Calculated properties

## Hf₂Pt₃S₇Se₃ [No. 8], atomically thin sheet, 2L
r²SCAN+D3(BJ) results
remark: doubtful
electron affinity (EA): 4.81 eV

## In3GaP4 [I-42m], (100) surface, 11.5 Å film
HSE results
electron affinity (EA): 3.81 eV

## Cu2SiSe3 [Cmc21], (100) surface, 5.7 Å film
r²SCAN results
electron affinity (EA): 3.82 eV

## BeZn₃Te₄(100) slab [No. 121], 11.9 Å thick
GGA-PBEsol results
electron affinity (EA): 4.46 eV

## ordered Hf₀.₆Zr₀.₄S₀.₈Se₁.₂, atomically thin sheet
r²SCAN results
electron affinity (EA): 5.09 eV

## MgPb₄S₄Se(110) slab [No. 12], 11.6 Å thick
TASK results
electron affinity (EA): 2.40 eV

## Ge₂Si(101) slab [No. 141], H-terminated 3.9 Å slab
HSE06@PBE results
electron affinity (EA): 2.59 eV

## TiSnS3Se, sheet
GGA-PBEsol results
remark: doubtful
electron affinity (EA): 5.51 eV

## WSi₂O₆(001) slab [No. 15], 4.8 Å thick
r²SCAN+rVV10 results
electron affinity (EA): 5.35 eV

## NaCdAs(010) slab [No. 62], 8.9 Å thick
r²SCAN results
electron affinity (EA): 3.53 eV

## Rh2S3 [Pbcn], (010) surface, 11.9 Å film
HISS results
electron affinity (EA): 5.48 eV

## KFeAgF₆(100) slab [No. 5], 8.8 Å thick
r²SCAN results
electron affinity (EA): 7.10 eV

## Zn₆S₅Se(101̄0) slab [No. 157], 17.2 Å thick
GAM results
electron affinity (EA): 3.46 eV

## perovskite InCrO₃(001) slab, 5.2 Å thick
HSE results
remark: not the ground state
electron affinity (EA): 4.19 eV

## InGa₄N₂As₃(112̄0) slab [No. 160], 3.7 Å thick
HSE results
electron affinity (EA): 3.38 eV

## ordered Mg₀.₂Cd₀.₈Te(112̄0) slab [No. 160], 6.9 Å thick
HSE results
electron affinity (EA): 3.40 eV

## AgHg₂AlSe₄(100) slab [No. 121], 15.0 Å thick
rMS-RPBEl results
electron affinity (EA): 4.94 eV

## Ga₂Ti₂O₇(010) slab [No. 14], 14.7 Å thick
HSE results
electron affinity (EA): 3.52 eV

## SrH4N2 [I41/amd], (001) surface, 8.2 Å film
optPBE-vdW results
electron affinity (EA): 2.13 eV

## ordered Ga₀.₂Al₀.₈As₀.₂Sb₀.₈(100) slab [No. 44], 8.6 Å thick
r²SCAN+rVV10 results
electron affinity (EA): 4.09 eV

## ordered In₀.₆Ga₀.₄P₀.₈Sb₀.₂(112̄0) slab [No. 160], 6.2 Å thick
N12-SX results
electron affinity (EA): 4.31 eV

## ordered CaCuAs₀.₅Sb₀.₅(112̄0) slab [No. 187], 4.3 Å thick
HSE results
electron affinity (EA): 2.82 eV

## Hf₂ZrS₃Se₃ [No. 157], atomically thin sheet, 2L
HSEsol+SOC results
remark: doubtful
electron affinity (EA): 5.05 eV

## CaRuAsF [P4/nmm], (100) surface, 4.0 Å film
vdW-DF results
electron affinity (EA): 3.73 eV